First-principles data

We ran r2SCAN on HSE06 geometries on a Ca dopant on an Al site adjacent to an interstitial H atom in wurtzite AlN (space group P6₃mc) (charge +1, spin 1/2, about C1 symmetry, nucleus: Al with 4 N at 1.85 to 1.91 Å, 1.91 Å from the atom with the most spin) and found that its ²⁷Al CQ is 5.76 MHz and its net spin within the atom's Voronoi cell is -0.006 electrons.

We ran TASK on r2SCAN geometries on cubic SrTiO₃ (Pm-3m) containing 2.1×10²¹ cm⁻³ substitutional Ta on Ti sites (12.5% site fraction) (without spin-orbit coupling, periodic arrangement of neutral dopant atoms, undoped bulk r2SCAN cell dimensions) (remark: the same calculation in HSE06 missed its lab check; forms that distort the whole host were lower) and found that its EF − EV is 3.222 eV, its conduction-electron optical mass m_opt is 0.775 m_0 and its unscreened plasma frequency is 1.93 eV.

We ran BEEF-vdW on rev-vdW-DF2 geometries on an ordered monolayer of the thiol C12H26S (R-SH → RS* + ½ H2, R = dodecyl) on clean TiC(100) surface (remark: this kind of calculation missed its lab check) and found that its grafting density σ with minimum energy per molecule (σ = 3.57, 4.29 or 5.36) is 3.57 molecules/nm².

When an interstitial Li atom in TiSi₂ (space group Cmcm) is calculated with r2SCAN (remark: not checked against measurements), the E_sol(Li) vs. bulk Li is 2.02 eV.

We ran ωB97M-V/SMD//B3LYP-D4 on the second intermediate in the aqueous cleavage of the B-N bond of B(OH)2-NHBH2 (a cluster model of boron nitride) by water (3 further explicit waters, in pure water, associative path; at this point: adduct) and found that its B-N WBO (bond to leaving group) is 0.46, its IAO-derived charge of the boron center is 0.90 e and its leaving-nitrogen IAO charge is -0.76 e.

When the aqueous reaction of HF₂⁻ and NH₄⁺ with Si(NH₂)F₂-N(SiH₃)₂ (a model cluster for Si3N4) that breaks the Si–N bond (1 M pre-complexed etchant, +3 explicit H2O, associative route) is calculated with ωB97M-V/SMD//B3LYP-D4 (remark: this method missed its lab check; probably overstates the barrier, as another protonated group would leave first; ωB97M-V's Si-N barriers are far below those from measured etch rates), the contribution of the gas-phase electronic energy to Δ‡G at T = 25 °C is 7.9 kJ mol⁻¹, the implicit solvation contribution to the free energy barrier at 25 °C is 53.5 kJ mol⁻¹, the ΔZPVE term in ΔG‡ (25 °C) is -12.3 kJ mol⁻¹, the thermal enthalpy contribution to ΔG‡ at 25 °C is 2.6 kJ mol⁻¹ and the entropic component of the activation free energy (−TΔS, 25 °C) is -9.9 kJ mol⁻¹.

When I transfer to the surface (MoI₄* → MoI₃* + I*) on the Si-terminated Mo₃Si(110) slab with a preadsorbed Cl layer of 7.4 atoms nm⁻² (supercell area of 1.35 nm²) is calculated with RPBE//rev-vdW-DF2 (remark: the layer rearranges into a higher form than its reference, and a lower one may exist; any barrier to entering the layer is left out), the transition-state level on the energy profile, with the gas-phase reactant as zero is 0.90 eV.

When CH4 adsorbed on Al/Ir-terminated IrAl(110) precovered with 7.8 CH3 per nm² (1.02 nm² cell) is calculated with rev-vdW-DF2 (remark: this method missed its lab check on clean surfaces), the E_ads (negative if bound) is -0.12 eV and the change in adsorption energy relative to the clean surface (positive = weaker binding) is 0.01 eV.

We ran r2SCAN on HSE06 geometries on a Ca dopant on a Ga site adjacent to a Mg dopant on a Ga site in wurtzite GaN (space group P6₃mc) (charge -1, spin 1/2, about Cs symmetry, nucleus: Ga with 4 N at 1.93 to 1.95 Å, 4.65 Å from the atom with the most spin, mean of 2 alike) and found that its ⁶⁹Ga quadrupole coupling constant is -3.45 MHz and its net spin within the atom's Voronoi cell is 0.003 electrons.

We ran LAK on r2SCAN geometries on an O atom (bonded to 1 In and 2 Ga; 2.60 Å from the defect) at interstitial H (charge +1; as a hydroxyl; nearest metals Ga at 2.7 Å, Ga at 2.7 Å, In at 2.8 Å, In at 2.8 Å and In at 3.0 Å) in amorphous multicomponent oxide with In, Ga and Zn cations in a mole ratio of 4:1:1 (remark: such values missed their lab check; a learned potential made the glass) and found that its ¹⁷O quadrupolar coupling constant C_Q is 5.46 MHz.

When the etch step (*Ge)2(*GeH)Ge(SH) + H2O(g) → (*Ge)2(*GeH)Ge(OH) + H2S(g) (H2O replacing SH) on SH,H-co-terminated Ge(100)-(2×1), one SH and one H per dimer, with same-side placement of every SH in the row (site Ge starting with bonds to S at 2.26 Å and to Ge at 2.45, 2.46, 2.50 Å, 1.28 nm² cell) is calculated with RPBE//r2SCAN+rVV10 (remark: not checked against measurements), the reactant adsorption energy before reaction (negative means binding) is -0.06 eV, the reaction energy at infinite separation of both reactants and products is 0.37 eV, the reaction energy from the separated reactants to the separated products, at the best site found is 0.31 eV, the ΔE from separated reactants to adsorbed products, prior to desorption is 0.63 eV and the energy of the desorbed gaseous product relative to its adsorbed state is -0.25 eV.

When an ordered monolayer of the sulfonic acid C10H5F17O3S (R-SO3H → RSO3* + H*, R = 1H,1H,2H,2H-perfluorodecyl, H* on a surface anion) on uncovered (110) surface of GeO₂ with the rutile structure (2.24 molecules per square nanometre, with 2 in the computational cell) is calculated with optB88-vdW on rev-vdW-DF2 geometries (remark: this kind of calculation missed its lab check; sensitive to the slab's thickness; such changes were mostly too negative), the work function change upon coating (vacuum level shift, no band bending) is -0.88 eV.